According to r2SCAN, the (011) facet of Mo₃Ge₂Si₄ [Immm] has a work function φ of 4.53 eV. According to r2SCAN, Pt₄BeZn₃ [P4/mmm] has a mass per unit volume of 15.20 g/cc, an E_hull (compound itself excluded from the hull) of 3 meV/atom, an E_coh of 4.53 eV atom⁻¹ and a N(EF) of 0.20 per eV per atom. At the r2SCAN level, Sc4GeTe3 [Cmmm] shows a calculated E_gap of 0.00 eV. At the r2SCAN level, the (100) surface of Sc5Zr2B13 [Pm] shows a surface energy of 2.45 J m-2.